Q: What does LAK on r2SCAN geometries give for an O atom (bonded to 1 In, 2 Ga and 1 Zn; to 1 In and 2 Ga without the defect; 3.59 Å from the defect) at interstitial H (charge -1; as a hydroxyl; nearest metals Zn at 2.5 Å, Ga at 2.6 Å, Ga at 2.6 Å, Zn at 2.7 Å and In at 3.0 Å) in amorphous-phase InGaZnO4 (remark: such values missed their lab check; a learned potential made the glass; it may ionize in a larger cell; metals trap two of the electrons, and in HSE06 such forms are almost never as stable as charge +1; includes a lasting rearrangement of the glass)?
A: The quadrupole coupling C_Q of ¹⁷O is -3.93 MHz.